At the r2SCAN0 level, Sr8Ca7AuO16 (P-1) shows a magnetization M of 0.0 μ_B/atom.
According to r²SCAN, KBaFe3Co3 (Amm2, orthorhombic) has a magnetization M of 0.0 μ_B/atom.
At the r²SCAN level, KPd5Ge3 (Cmcm) shows a magnetization M of 0.0 μ_B/atom.
According to r2SCAN+rVV10, PbYIO6 (P-31c) has a magnetization M of 0.0 μ_B/atom.
At the r2SCAN+rVV10 level, Tl2Cd13Te16 (P-4m2, tetragonal) shows a magnetization M of 0.0 μ_B/atom.
According to r²SCAN, LiNbO3-type MgTiO3 (R3c) has a magnetization M of 0.0 μ_B/atom.
According to r²SCAN, HgZnGa3As3Se2 (P1, triclinic) has a magnetization M of 0.0 μ_B/atom.
According to r2SCAN+rVV10, Sr2Ir2Zn (P-3m1, trigonal) has a magnetization M of 0.0 μ_B/atom.
According to r²SCAN, TaO(PO4) (P212121) has a magnetization M of 0.0 μ_B/atom.
At the r2SCAN+rVV10 level, BeAl2SiO6 (P21/c, monoclinic) shows a magnetization M of 0.0 μ_B/atom.
At the r2SCAN+rVV10 level, CsBa6HfRu4O18 (P3m1) shows a magnetization M of 0.0 μ_B/atom.
At the r²SCAN level, Dy15H4O15F11 (Cm, monoclinic) (remark: 4f moments left out) shows a magnetization M of 0.0 μ_B/atom.
According to r²SCAN, Sc2ZrN3 (P63/mmc, hexagonal) has a magnetization M of 0.0 μ_B/atom.
According to r²SCAN, ScGaGe2 (Cmcm, orthorhombic) has a magnetization M of 0.0 μ_B/atom.
According to r2SCAN+U, PbV2O7 (R-3c, rhombohedral) has a magnetization M of 0.0 μ_B/atom.
According to r²SCAN, Ti4SiC3 MAX phase has a magnetization M of 0.0 μ_B/atom.
At the r²SCAN level, Na2Hf3N4 (R-3m) shows a magnetization M of 0.0 μ_B/atom.
According to r2SCAN+rVV10, Pt5Te8 (P-3m1) has a magnetization M of 0.0 μ_B/atom.
According to r²SCAN, Be3GePN5 (Pna21, orthorhombic) has a magnetization M of 0.0 μ_B/atom.
According to r²SCAN, Hf6(CN2)C2N3 (P-3m1) has a magnetization M of 0.0 μ_B/atom.
At the r2SCAN+rVV10 level, KNaPbPt2Ir4B7N7Te12 (P3, trigonal) shows a magnetization M of 0.0 μ_B/atom.
At the r2SCAN+U level, Mg4Mo3O12 (Pnma, orthorhombic) shows a magnetization M of 0.0 μ_B/atom.
At the r²SCAN level, Sr3Nb4O12 (Cmmm) shows a magnetization M of 0.0 μ_B/atom.
According to r²SCAN, Ba2Sc8Mg6Zr8PdC11 (R-3m) (remark: the magnetic order is undecided) has a magnetization M of 0.0 μ_B/atom.